formula, case, theory, remark, result
reaction Cu(hfac)2* → Cu(hfac)* + hfac* on Al-terminated θ-CuAl2(001) precovered with 3.8 C2H5 per nm², "1.83 nm² cell, hfac: hexafluoroacetylacetonate", rev-vdW-DF2, the surface itself rearranges; further bonds break past the saddle, "Cu–O distance in the transition state, breaking bond 2.67 Å; imaginary frequency of the transition state (magnitude, rigid slab) 55 cm^-1; ZPE correction to the forward barrier 0.02 eV"
Cu–ligand bond scission in Cu(CH3C(O)CHC(CH2)O)(acac)* yielding Cu(acac)* + CH3C(O)CHC(CH2)O* on Cu(111), acac: acetylacetonate, rev-vdW-DF2, -, "Cu–O distance in the transition state, breaking bond 2.60 Å; imaginary frequency of the transition state (magnitude, rigid slab) 33 cm^-1; net charge on the adsorbate at the saddle point (Bader partitioning) -1.06 e; ZPE correction to the forward barrier -0.01 eV"